First-principles data

## TiIr3(110) [Pm-3m]/Sb2S3(100) [Pnma], fit 2
r2SCAN+rVV10 with HSE06 band edges results
remark: this method failed a lab check: a barrier's change between two metals on one substrate
electron barrier: 1.37 eV
hole barrier: 0.412 eV

## Ta(111) [Im-3m]/BaSiF6(11-20) [R-3m]
r2SCAN+rVV10 with HSE06 band edges results
remark: this method failed a lab check: a barrier's change between two metals on one substrate
electron barrier: 2.99 eV
hole barrier: 7.33 eV

## I41/amd Mo2N(001) on Fm-3m CrN(100)
r2SCAN+rVV10 with HSE06 band edges results
remark: this method failed a lab check: a barrier's change between two metals on one substrate
electron barrier: 0.162 eV
hole barrier: 1.46 eV

## Al on a BP(001) substrate
r2SCAN with HSE06 band edges results
remark: this method failed a lab check: a barrier's change between two contacts on one III–V crystal; this method failed a lab check: a barrier's change between two nitrides or other such compounds on Si or Ge
electron barrier: 0.854 eV
hole barrier: 1.09 eV

## Nb(110) [Im-3m]/Cs2S(001) [Pnma]
r2SCAN+rVV10 with HSE06 band edges results
remark: this method failed a lab check: a barrier's change between two metals on one substrate
electron barrier: 0.704 eV
hole barrier: 2.51 eV

## Im-3m Li(110) on P-4m2 AlInP2(100) [zincblende (110)]
r2SCAN+rVV10 with HSE06 band edges results
remark: this method failed a lab check: a barrier's change between two metals on one substrate
electron barrier: 0.596 eV
hole barrier: 1.59 eV

## NbN(10-10) [P-6m2]/GeTe(100) [Fm-3m]
r2SCAN+rVV10 with HSE06 band edges results
remark: this method failed a lab check: a barrier's change between two metals on one substrate
electron barrier: 0.653 eV
hole barrier: -0.371 eV

## I41md NbP(101) on C2/m BaBiO3(10-1)
r2SCAN+rVV10 with HSE06 band edges results
remark: this method failed a lab check: a barrier's change between two metals on one substrate
electron barrier: -0.202 eV
hole barrier: 0.790 eV

## Ni3Si(111) [Pm-3m]/MoSe2(0001) [P6_3/mmc], fit 2
r2SCAN+rVV10 with HSE06 band edges results
remark: this method failed a lab check: a barrier's change between two metals on one substrate
electron barrier: 0.521 eV
hole barrier: 0.880 eV

## PtGe on SiGe(001)
r2SCAN with HSE06 band edges results
electron barrier: 0.894 eV
hole barrier: 0.140 eV

## Au(100) [Fm-3m]/KBr(100) [Fm-3m]
r2SCAN+rVV10 with HSE06 band edges results
remark: this method failed a lab check: a barrier's change between two metals on one substrate
electron barrier: 2.81 eV
hole barrier: 2.71 eV

## Ta(110) [Im-3m]/SrS2(001) [I4/mcm]
r2SCAN+rVV10 with HSE06 band edges results
remark: this method failed a lab check: a barrier's change between two metals on one substrate
electron barrier: 1.03 eV
hole barrier: 1.34 eV

## PtSn(10-11) [P6_3/mmc]/BaAl2Te4(100) [P4/nbm]
r2SCAN+rVV10 with HSE06 band edges results
remark: this method failed a lab check: a barrier's change between two metals on one substrate
electron barrier: 0.669 eV
hole barrier: 1.34 eV

## Im-3m Nb(100) on P4/nmm SnO(001)
r2SCAN+rVV10 with HSE06 band edges results
remark: this method failed a lab check: a barrier's change between two metals on one substrate
electron barrier: -0.148 eV
hole barrier: 0.390 eV

## TbAs(100) [Fm-3m]/SrS(100) [Fm-3m]
r2SCAN+rVV10 with HSE06 band edges results
remark: this method failed a lab check: a barrier's change between two metals on one substrate; 4f levels left out
electron barrier: 0.953 eV
hole barrier: 2.46 eV

## Pd(100) [Fm-3m]/AlInN2(010) [Pmc2_1] [wurtzite (10-10)]
r2SCAN+rVV10 with HSE06 band edges results
remark: this method failed a lab check: a barrier's change between two metals on one substrate
electron barrier: 1.18 eV
hole barrier: 1.33 eV

## Pm-3m NbIr3(110) on Fm-3m CaF2(110)
r2SCAN+rVV10 with HSE06 band edges results
remark: this method failed a lab check: a barrier's change between two metals on one substrate
electron barrier: 3.00 eV
hole barrier: 6.50 eV

## Cu(110) [Fm-3m]/PbF2(110) [Fm-3m], fit 3
r2SCAN+rVV10 with HSE06 band edges results
remark: this method failed a lab check: a barrier's change between two metals on one substrate
electron barrier: 1.78 eV
hole barrier: 3.65 eV

## Zr on InAlAs2(110)
r2SCAN with HSE06 band edges results
remark: this method failed a lab check: a barrier's change between two contacts on one III–V crystal; this method failed a lab check: a barrier's change between two nitrides or other such compounds on Si or Ge
electron barrier: 0.355 eV
hole barrier: 1.01 eV

## Pm-3m PrCd(110) on Fm-3m KF(100), fit 2
r2SCAN+rVV10 with HSE06 band edges results
remark: this method failed a lab check: a barrier's change between two metals on one substrate; 4f levels left out
electron barrier: 0.981 eV
hole barrier: 7.42 eV

## Mg on BeTe(001)
r2SCAN with HSE06 band edges results
remark: this method failed a lab check: a barrier's change between two contacts on one III–V crystal; this method failed a lab check: a barrier's change between two nitrides or other such compounds on Si or Ge
electron barrier: 1.91 eV
hole barrier: 0.503 eV

## LaRh(010) [Cmcm]/CdS(110) [F-43m]
r2SCAN+rVV10 with HSE06 band edges results
remark: this method failed a lab check: a barrier's change between two metals on one substrate
electron barrier: 0.520 eV
hole barrier: 1.59 eV

## FeGe on a SiGe(100) substrate
r2SCAN with HSE06 band edges results
electron barrier: 0.661 eV
hole barrier: 0.374 eV

## NiGe on a GaAs(110) substrate
r2SCAN with HSE06 band edges results
remark: this method failed a lab check: a barrier's change between two contacts on one III–V crystal; this method failed a lab check: a barrier's change between two nitrides or other such compounds on Si or Ge
electron barrier: 0.668 eV
hole barrier: 0.557 eV

## monolayer GaSe on AuIn2(111)
r2SCAN+rVV10 with HSE06 band edges results
remark: this method failed a lab check: a barrier's change between two contacts, against spectra
electron barrier: 0.762 eV
hole barrier: 2.23 eV

## Pd4Se(001) [P-42_1c]/CaWO4(001) [I4_1/a]
r2SCAN+rVV10 with HSE06 band edges results
remark: this method failed a lab check: a barrier's change between two metals on one substrate
electron barrier: 1.15 eV
hole barrier: 4.43 eV

## NbAs(101) [I4_1md]/MnPS3(001) [C2/m]
r2SCAN+rVV10 with HSE06 band edges results
remark: this method failed a lab check: a barrier's change between two metals on one substrate
electron barrier: 0.554 eV
hole barrier: 2.43 eV

## Sb(0001) on LiF(001) (rock salt structure)
r2SCAN+rVV10 with HSE06 band edges results
electron barrier: 6.86 eV

## Ta(110) [Im-3m]/Al2O3(100) [C2/m]
r2SCAN+rVV10 with HSE06 band edges results
remark: this method failed a lab check: a barrier's change between two metals on one substrate
electron barrier: 1.69 eV
hole barrier: 4.95 eV

## C49-TiSi2 on a Si(100) substrate
r2SCAN with HSE06 band edges results
remark: this method failed a lab check: a barrier's change on adding atoms
electron barrier: 0.532 eV
hole barrier: 0.587 eV

## Ti5Al2C3(0001) [R-3m]/AlN(0001)A [P6_3mc]
r2SCAN+rVV10 with HSE06 band edges results
remark: this method failed a lab check: a barrier's change between two metals on one substrate
electron barrier: 2.91 eV
hole barrier: 2.74 eV

## RuB2(110) [Pmmn]/ZnGeAs2(110) [I-42d]
r2SCAN+rVV10 with HSE06 band edges results
remark: this method failed a lab check: a barrier's change between two metals on one substrate
electron barrier: 0.419 eV
hole barrier: 0.602 eV